* Ag4Zn5, slab cut parallel to the (100) plane, ~8 Å thick ({110} of the parent cubic lattice), outermost Ag replaced by Au: GGA-PBEsol avg. NN distance rNN 2.638 Å, thickness between the outermost atoms 6.622 Å, nearest-neighbour distance from a substitution site to the rest of the slab 2.716 Å
* PbMn2Cl6(11-20) slab (No. 162), 9.7 Å slab: r²SCAN avg. NN distance rNN 2.514 Å, vertical distance between the film's topmost and bottommost nuclei 8.866 Å, shortest interatomic distance 2.427 Å
* Sc2IrCoGa4(010) slab (No. 38), 8.1 Å slab: r²SCAN avg. NN distance rNN 2.499 Å, vertical distance between the film's topmost and bottommost nuclei 6.253 Å, shortest interatomic distance 2.365 Å
* BeCdO2 (I-42d), (110) surface, 9.8 Å film: HSE avg. NN distance rNN 1.742 Å, vertical distance between the film's topmost and bottommost nuclei 8.646 Å, shortest interatomic distance 1.529 Å
* Ba2SrAl2As4(010) slab (No. 12), 8.3 Å slab: HSE avg. NN distance rNN 2.640 Å, vertical distance between the film's topmost and bottommost nuclei 6.682 Å, shortest interatomic distance 2.276 Å
* Zr2Ta2WC5(100) slab (No. 12), 13.8 Å slab: r²SCAN avg. NN distance rNN 2.143 Å, vertical distance between the film's topmost and bottommost nuclei 12.58 Å, shortest interatomic distance 1.883 Å
* ThCr2Si2-type TbIr2Si2(100) slab, 6.1 Å slab: GGA-PBEsol avg. NN distance rNN 2.487 Å, vertical distance between the film's topmost and bottommost nuclei 4.301 Å, shortest interatomic distance 2.332 Å
* antifluorite dimagnesium carbide(110) slab, 11.5 Å slab: r²SCAN avg. NN distance rNN 2.289 Å, vertical distance between the film's topmost and bottommost nuclei 9.620 Å, shortest interatomic distance 2.226 Å